Computed values

formula & system & functional & result \\
\hline
metathesis reaction RhF6 + In(CH3)3 → Rh(CH3)F5 + In(CH3)2F in the gas phase & - & ωB97X-D3(BJ) & Rh-F distance (reacting bond in the first reactant) 1.81 Å; Rh-F Mayer bond order (reacting bond in the first reactant) 0.90; Hirshfeld charge on the Rh in the first reactant 1.05 e; In-C distance (reacting bond in the second reactant) 2.15 Å; In-C Mayer bond order (reacting bond in the second reactant) 1.03; Hirshfeld charge on the In in the second reactant 0.60 e \\
saddle point for the gas-phase RhF6 + HCOOH → Rh(HCOO)F5 + HF protonolysis reaction & quartet path, step 2 of 3 & ωB97X-D3(BJ) & Rh-F distance (bond that the reaction breaks) 1.91 Å; Rh-F Mayer bond order (bond that the reaction breaks) 0.62; H-O distance (bond that the reaction breaks) 1.00 Å; H-O Mayer bond order (bond that the reaction breaks) 0.88; Rh-O distance (bond that the reaction forms) 2.56 Å; Rh-O Mayer bond order (bond that the reaction forms) 0.16 \\
the reactant complex of the gas-phase protolysis RhF6 + HN(CH3)2 → Rh(N(CH3)2)F5 + HF & quartet & ωB97X-D3(BJ) & Rh-F distance (bond that the reaction breaks) 1.94 Å; Rh-F Mayer bond order (bond that the reaction breaks) 0.57; H-N distance (bond that the reaction breaks) 1.06 Å; H-N Mayer bond order (bond that the reaction breaks) 0.83; Rh-N distance (bond that the reaction forms) 3.50 Å; Rh-N Mayer bond order (bond that the reaction forms) 0.00 \\